DFT results

| formula | symmetry | system | method | result |
|---|---|---|---|---|
| CrOsTa2 | P4/mmm, tetragonal | - | HSE06 | lowest zone-center optical phonon frequency (negative if imaginary) 107.3 cm^-1 |
| Ir5MnTa2 | Amm2, orthorhombic | - | PET-OMat-S (machine-learned potential) | lowest zone-center optical phonon frequency (negative if imaginary) 91.02 cm^-1 |
| PbHg2SSe2 | Cmc21 | - | r²SCAN | lowest zone-center optical phonon frequency (negative if imaginary) 13.75 cm^-1 |
| Mg6O2SiSn | P4/mmm, tetragonal | - | SevenNet-l3i5 (machine-learned potential) | lowest zone-center optical phonon frequency (negative if imaginary) 86.88 cm^-1 |
| AlAsSiS | P3m1 | - | PBEsol+D3(BJ) | lowest zone-center optical phonon frequency (negative if imaginary) 76.94 cm^-1; strong-absorption onset (α = 10 μm⁻¹) 2.329 eV; reflectance at 589 nm 33.25 %; refractive index at 589 nm 3.694; extinction coefficient at 589 nm 0.319; refractive index at 193 nm 1.642 |
| AgCuAu3Sn3 | P3m1 | - | PET-OMat-S (machine-learned potential) | lowest zone-center optical phonon frequency (negative if imaginary) 41.06 cm^-1 |
| Sr2CaBN3 | P4/mmm | - | MACE-MPA-0 (machine-learned potential) | lowest zone-center optical phonon frequency (negative if imaginary) -29.74 cm^-1 |
| Br6CrNa3 | P-31c, trigonal | - | r²SCAN | lowest zone-center optical phonon frequency (negative if imaginary) 26.89 cm^-1 |
| SmNiRuGe2 | I-4m2 | - | PBEsol | lowest zone-center optical phonon frequency (negative if imaginary) 115.4 cm^-1 |
| La2Ir3PdSi4 | P-4m2 | - | r²SCAN | lowest zone-center optical phonon frequency (negative if imaginary) 74.63 cm^-1 |
| CdPb3Se4 | I-42m, tetragonal | - | MACE-MPA-0 (machine-learned potential) | lowest zone-center optical phonon frequency (negative if imaginary) 15.41 cm^-1 |
| C14H12N2S4 | P-1, triclinic | at 8 GPa | rVV10 | lowest zone-center optical phonon frequency (negative if imaginary) 77.81 cm^-1 |
| Cd4Hg3Se3Te4 | R3m, rhombohedral | - | PET-OMAD-S (machine-learned potential) | lowest zone-center optical phonon frequency (negative if imaginary) 13.14 cm^-1 |
| C2H6N10O2 | P-1, triclinic | - | HSE06+D3(BJ) | lowest zone-center optical phonon frequency (negative if imaginary) 59.69 cm^-1 |
| Mg4S2SeTe | P3m1, trigonal | - | MACE-MPA-0 (machine-learned potential) | lowest zone-center optical phonon frequency (negative if imaginary) 39.20 cm^-1 |
| Ir3MoTa4 | I4/mmm, tetragonal | - | PBEsol | lowest zone-center optical phonon frequency (negative if imaginary) -95.42 cm^-1 |
| Ca3PbS4 | Cmmm, orthorhombic | - | PET-OMat-S (machine-learned potential) | lowest zone-center optical phonon frequency (negative if imaginary) 64.40 cm^-1 |
| Ti2U | Fd-3m, cubic | - | r²SCAN | lowest zone-center optical phonon frequency (negative if imaginary) 61.79 cm^-1 |
| AuSbSn | P3m1, trigonal | - | PBEsol | lowest zone-center optical phonon frequency (negative if imaginary) 92.57 cm^-1 |
| Al2La2N2PdPt | P2_1/m, monoclinic | - | PET-OMat-S (machine-learned potential) | lowest zone-center optical phonon frequency (negative if imaginary) 74.69 cm^-1 |
| CuPt5Si | P4/mmm, tetragonal | - | SG4 | lowest zone-center optical phonon frequency (negative if imaginary) 61.69 cm^-1 |
| AlGa4P5 | I-4m2, tetragonal | - | PET-OMat-S (machine-learned potential) | lowest zone-center optical phonon frequency (negative if imaginary) 76.48 cm^-1 |
| Ba2HgO4Sr | P2/m, monoclinic | - | PBEsol | lowest zone-center optical phonon frequency (negative if imaginary) -71.94 cm^-1 |
| GeN4SiZn2 | I-4, tetragonal | - | PET-OMAD-S (machine-learned potential) | lowest zone-center optical phonon frequency (negative if imaginary) 169.0 cm^-1 |